DFT results

DFT (r2SCAN) predicts that HfSbSeSi$_{4}$TiZr (#38) has an enthalpy of formation of -0.75 eV atom⁻¹.
DFT (r2SCAN) predicts that TaIr$_{7}$ intermetallic (#187) has a computed band gap of 0.00 eV.
DFT (PBEsol) predicts that niobium carbide (Nb$_{7}$C$_{6}$) (#148) has a V/N of 11.8 A^3/atom.
DFT (r2SCAN) gives Ba$_{3}$Pt$_{7}$Au$_{8}$ intermetallic (#65) a net magnetic moment μ of 0.00 μ_B/atom.
DFT (r2SCAN) predicts that the (010) surface of ThRh intermetallic (#63) has a surface formation energy of 1.11 J/m².
DFT (r2SCAN) gives AsMn$_{2}$Te (#122) a net magnetic moment μ of 2.25 μ_B/atom.
r2SCAN+U+rVV10 predicts that the (11$\bar{3}$) surface of tenorite (copper monoxide) has a surface formation energy of 1.55 J/m².
DFT (r2SCAN) gives a helium interstitial defect (He$_{i}$) in strontium zirconium nitride (Sr$_{2}$Zr$_{5}$N$_{8}$) (#8) (remark: in a cell of 30 atoms) a He binding energy (one added atom) of -0.26 eV and a ΔV$_{rel}$(He_i) of 1.5 Å³.
hybrid DFT (HSE06) predicts that Ga$_{5}$InN$_{4}$O$_{3}$ (#194) has a computed band gap of 2.21 eV.
hybrid DFT (HSE06) gives carborundum (#186) a computed band gap of 3.30 eV. When SiC (4H, P63mc) is measured, the band gap is 3.26 eV (below 5 K).
DFT (PBEsol) predicts that hafnium zirconium germanide (HfZr$_{2}$Ge) (#86) has a net magnetic moment μ of 0.00 μ_B/atom.
hybrid DFT (HSE06) gives scandium zirconate (#146) a computed band gap of 5.64 eV.
DFT (r2SCAN) gives the (110) Cd$_{2}$GeP$_{4}$Sn surface (#82) a surface formation energy of 0.71 J/m².
DFT (r2SCAN) predicts that GeHf$_{2}$N (#194) has a density ρ of 12.13 g/cc, an energy above the lowest-energy combination of other phases of 119 meV atom⁻¹, an atomisation energy per atom of 6.53 eV atom⁻¹ and an electronic density of states at the Fermi level N(E$_{F}$) of 0.34 per eV per atom.
r2SCAN+rVV10 gives the (001) AtGdS surface (#59) (treated as non-magnetic) a surface formation energy of 0.11 J/m².
r2SCAN+rVV10 predicts that the (010) surface of Ba2CaB2N4 (C2/m) has an ionisation energy of 2.94 eV.
hybrid DFT (HSE06) predicts that Be$_{2}$PoTe (#115) has a net magnetic moment μ of 0.00 μ_B/atom.
r2SCANh gives Al$_{23}$Ge$_{2}$N$_{36}$Y$_{11}$ (#1) a V/N of 12.3 A^3/atom.
DFT (r2SCAN) predicts that As$_{7}$CsIn$_{8}$Te$_{2}$ (#115) has a density ρ of 5.44 g/cc, an energy above the lowest-energy combination of other phases of 14 meV atom⁻¹ and an atomisation energy per atom of 2.96 eV atom⁻¹.
DFT (r2SCAN) gives aluminum rhenium oxide (AlReO$_{4}$) (#13) a bulk modulus of 260 GPa.
DFT (r2SCAN) predicts that Sc2CO (R-3m) has a net magnetic moment μ of 0.00 μ_B/atom.
DFT (r2SCAN) predicts that the (310) surface of CsAu4Sb12 (Im-3) has an electron work function of 4.09 eV.
HSE06 (on a learned potential's structures, which DFT didn't relax again where its forces were small, with any size correction from that potential's own relaxations, and in HSE06's lattice) gives Ca9Y2O12 (Cmcm) a HSE06 migration barrier of interstitial Cu along the lowest-energy path of 1.01 eV.
r2SCAN+U predicts that molybdic anhydride (#19) has an enthalpy of formation of -1.88 eV atom⁻¹. Experiment gives MoO3 (molybdite, Pnma) a formation enthalpy of -745.2 kJ/mol (298 K).